DFT results

- α-cristobalite SiO2(101) with 4.9 single silanols per nm², band of the bend of OH bonded to Ru and Si (one mode per cell) at the reacting site before the step O-Ru(C5H5)* + H2O → O-Ru(OH)* + CpH (earlier: RuCp2 binds at O-H and loses Cp as CpH), 1.6 nm² cell: r²SCAN+rVV10 (remark: not checked against measurements) surface-normal component of the infrared intensity per cell 4.7 km/mol